Cl diffusion along the Σ19 (116)[1-10] symmetric tilt grain boundary in bcc Mo was studied in r²SCAN (remark: this method missed its lab check), where its segregation energy from the energetically most favorable site in bulk molybdenum (negative if exothermic) equals -3.20 eV.
gaseous Ti(NEtMe)3 (name: tris(ethylmethylamido)titanium) was studied in binary-encounter-Bethe (BEB) theory on G0W0 levels//ωB97X-D3(BJ) (remark: not checked against measurements), where its maximum total ionisation cross section by electron impact equals 40.2 Å² and its incident electron energy at maximum ionization cross section equals 72 eV.
Within r²SCAN on HSE06 geometries, the (Sn_{C} + V_{C}) complex in cubic diamond (carbon) (charge -1, spin 1/2, about C2h symmetry, nucleus: Sn with 6 C at 2.08 to 2.09 Å, part of the defect, 2.09 Å from the atom with the most spin) (remark: the isotropic part lacks core polarization) is found to have a Fermi contact term of the ¹¹⁹Sn hyperfine interaction of 983 MHz and an axial component b of the tin-119 hyperfine tensor (A∥ = A_iso + 2b) of -12.9 MHz.
The (As_{Si} + C_{O}) complex in alpha-quartz silicon(IV) oxide (space group P3221, No. 154) (net spin 1 μB at charge 0 and 0 μB at charge -1) was studied in HISS (remark: it has rearranged away from the named sites; such barriers missed their lab check, and real ones can be far lower), where its classical electron capture barrier at charge 0 from the configuration coordinate diagram equals 0.54 eV and its non-radiative electron-capture barrier by Marcus theory, starting from charge state 0 equals 0.53 eV.
a cluster of 5 Al atoms on adsorbate-free Ge(100) in the p(2×2) buckled-dimer reconstruction (lowest form found, unreacted with the surface) was studied in rev-vdW-DF2 (remark: the same calculation in r2SCAN+rVV10 missed its lab check; the intact adatom is only metastable; a much lower form may have been missed; rests on an intact structure that is metastable against reacting with the surface; the flat form isn't level), where its E_b = [n E_adatom/slab − E_cluster/slab − (n − 1) E_slab]/n equals 0.57 eV.
Within binary-encounter-Bethe (BEB) theory on G0W0 levels//ωB97X-D3(BJ), gaseous MoF2Cl2 (name: dichlorodifluoromolybdenum) (remark: not checked against measurements) is found to have a Maxwellian electron-impact ionization rate coefficient at T_e = 2 eV of 2.1e-16 m³/s, a Maxwellian electron-impact ionization rate coefficient at T_e = 3 eV of 2e-15 m³/s, a Maxwellian electron-impact ionization rate coefficient at T_e = 5 eV of 1.5e-14 m³/s and a Maxwellian electron-impact ionization rate coefficient at T_e = 10 eV of 8.3e-14 m³/s.
a Cu2O(111) slab with 14.5 HCl per nm² adsorbed on its originally bare surface (1.24 nm² cell) was studied in r²SCAN+rVV10 (remark: a rebuilt layer, which a real surface needn't reach), where its average Bader charge before modification on lifted surface O bonded to 2 added H equals -1.09 e and its Bader charge after modification (mean), lifted surface O bonded to 2 added H equals -1.21 e.
the reaction HfCpCl2* → HfCl2* + (Cp)* on Hf/N-terminated HfN(100) was studied in RPBE//rev-vdW-DF2 (remark: this method puts whole depositions too far uphill), where its reaction energy with each species adsorbed separately equals 0.53 eV.
Within PBE0-D3(BJ)//ωB97X-D3(BJ), the reactant complex of the gas-phase addition Nb((CH3)3CN)(N(CH3)2)3 + BCl3 → Nb(BCl2NC(CH3)3)(N(CH3)2)3Cl (singlet) (remark: not checked against measurements) is found to have a ΔH_298 with respect to the isolated reactants of -178.4 kJ/mol.
Within dielectric-dependent range-separated hybrid r²SCAN, Sb on Se's site in free-standing monolayer 1T-SnSe2 is found to have a preferred charge state when the Fermi level lies at the middle of the band gap of 1 e, a most positive stable charge state of 1 e and a lowest accessible stable charge state q of -1 e.
As_{Te} in zinc blende cadmium(II) telluride (space group F-43m, No. 216) (in its lowest form at each charge) was studied in DD-r²SCAN (remark: not checked against measurements), where its principal value of the isotropic elastic dipole tensor, P, for q = -1 and E_F = E_VBM (positive = expansive) equals -4.2 eV.
Within r²SCAN+rVV10, the reaction P-O + CH3OH → P-OCH3 + H-O of one molecule with one P-O bond in phosphosilicate glass with one P to eight Si (modelled as Si32P4O74) (at one 1.58 Å bond picked as typical, with the attacked P bonded to 4 O, and the leaving O to 2 P at an angle of 132° to the bond, in the product) (remark: the glass is a bond-switching model) is found to have a Bader charge on the attacked P atom of 3.79 e, a Bader charge of the leaving oxygen of -1.47 e, a net Bader charge on the reacting molecule's O of -1.36 e and a Bader effective charge of the H atom that undergoes transfer of 0.70 e.